| Formula | Symmetry | System | Method | Remark | Result |
|---|---|---|---|---|---|
| SiH2CH3/C49-TiSi2(021) (Si-terminated, a < c < b) | - | - | rev-vdW-DF2 | - | shortest bond from adsorbate Si to surface Si 2.31 Å; shortest bond from adsorbate Si to surface Ti 2.91 Å; shortest bond from adsorbate H to surface Ti 1.97 Å; C-H bond length within the adsorbate 1.10 Å; C-Si bond length within the adsorbate 1.87 Å; longest Si-H bond length within the adsorbate 1.56 Å |
| dimolybdenum nitride | I41/amd, no. 141 | freestanding (001) thin film (t = 0.4 nm), 6 atomic layers, 300 K, current along the less conductive in-plane <100> axis | r2SCAN | not checked against measurements | ballistic conductance per width (Fermi level shifted by -0.2 eV) 1.88 G₀/nm; ballistic conductance per width (Fermi level shifted by -0.1 eV) 1.46 G₀/nm; ballistic conductance per width (Fermi level shifted by +0.1 eV) 2.22 G₀/nm; ballistic conductance per width (Fermi level shifted by +0.2 eV) 2.36 G₀/nm |
| clean (0001) facet of Ru | - | reaction [C5H6O2]H* + RuCp2 → [C5H6O2]Ru(C5H5)* + CpH (RuCp2 = bis(cyclopentadienyl)ruthenium) at a full inhibitor layer of acetylacetone (enol) (bound by Hacac → C5H7O2* + ½ H2; 2.5 per nm²), cell footprint 1.57 nm², gas pressure set to 10 Pa | transition-state theory on rev-vdW-DF2//r²SCAN+rVV10 | not checked against measurements; with estimated vibrations | log10 of the rate constant of the reaction from the adsorbed state in s⁻¹ (250 °C) -10.7 |
| unsaturated bond on a Si atom bonded to three C atoms, close to the interface of SiO2 on 4H-SiC(11-20) | - | 0.8 Å into the 4H-SiC from interface 1, total charge 0, reaction: Si• + H2 → Si-H + H | r2SCAN | one path at one site in one model; the same calculation in HSE06 missed its lab check | forward barrier 0.67 eV |